Crystal; Symmetry; System; Theory; Remark; Result
pseudowollastonite (monocalcium silicate); C2/c, monoclinic; native calcium interstitial (Ca_i), in the growth that favours it most; r²SCAN with HSE06 band edges; further charges may be stable; E_form at the VBM (q = +2) -5.89 eV
SrCa4P8; C2/m, monoclinic; carbon-on-phosphorus substitution (CP), site 4i at 0.45 0 0.34, in the growth that favours it most; r²SCAN with HSE06 band edges; -; "E_form at the VBM (q = +3) 2.39 eV; E_form at the VBM (q = +2) 2.48 eV; E_form at the VBM (q = +1) 2.63 eV; E_form at the VBM (q = 0) 3.23 eV; E_form at the VBM (q = -1) 3.94 eV"
HfNiIrAl; F-43m; (110) surface, ending in HfNiIrAl over HfNiIrAl; DFT (r2SCAN); -; site-projected magnetic moment of the outermost Ni atoms 0.06 Bohr magnetons
Sr3Sn2O7 (001); I4/mmm, tetragonal; top layer O, then Sr, from the bulk band edges; DFT (r2SCAN); -; electron affinity (EA) 1.76 eV
NiAs-type chromium monoantimonide (0001); -; top layer half a plane of Cr, then Sb; DFT (r2SCAN); -; surface energy γ 1.24 J/m²
m-zirconium oxide; -; silicon-on-zirconium substitution next to a gallium-on-zirconium substitution (SiZr–GaZr); hybrid DFT (HSE06); -; "total magnetic moment in charge state 0 1 Bohr magnetons; total magnetic moment in charge state -1 0 Bohr magnetons"
MgCdGe2As4; I-4, tetragonal; oxygen-on-arsenic substitution (OAs); r²SCAN+rVV10 with HSE06 band edges; -; "number of unpaired spins in charge state +1 0.00; number of unpaired spins in charge state 0 1; number of unpaired spins in charge state -1 0.00"
VB3 (111); C2/m, monoclinic; top layer B, then B and V; DFT (r2SCAN); -; surface energy γ 2.59 J/m²
Mg0.375Ni0.625TiO3; R-3, rhombohedral; random solid solution; r²SCAN+U; -; "heat of mixing -1.1 meV/atom; Ω (regular solution model) -0.023 eV per shared site; calculated density 4.62 g/cc; relative volume deviation from Vegard's law 0.0 %"
CdSbS2Cl; Pnma, orthorhombic; antimony-on-cadmium antisite defect (SbCd); r²SCAN with HSE06 band edges; further charges may be stable; "E(+3/+1) - E_VBM 0.43 eV; E_CBM - E(+3/+1) 1.98 eV"
CuGaSeS; #24; praseodymium on the copper site, at the allowed chemical potentials that minimize its formation energy; r²SCAN with HSE06 band edges; further charges may be stable; "E_form at the VBM (q = +2) 1.14 eV; E_form at the VBM (q = +1) 2.46 eV; E_form at the VBM (q = 0) 3.72 eV"
germanium monoarsenide; R-3m, rhombohedral; -; r²SCAN+rVV10; -; "vertical distance between the top and bottom atoms of a layer 4.67 angstrom; strain ε of the layer when freed from the bulk -0.3 %; interlayer spacing in the crystal 7.80 angstrom; distance of closest approach between atoms of different layers 3.82 angstrom"